[GGA-PBEsol] rhombohedral ScGa2AlO6 [R3, no. 146]: B_0 = 208 GPa